Calculations on one Si adatom on a diamond(111) surface whose top C atoms each carry one H with HSE06+D3(BJ)//r2SCAN+rVV10 (remark: not checked against measurements) yield an adatom adsorption energy E_ads (gas-phase atom as zero, negative if bound) of -0.554 eV. Calculations on an adsorbed B monomer on ML 1T-ZrS2 with HSE06+D3(BJ)//r2SCAN+rVV10 (remark: not checked against measurements; the program warned about an electronic state; may depend on the cell and k-mesh) yield an adatom adsorption energy E_ads (gas-phase atom as zero, negative if bound) of -3.545 eV.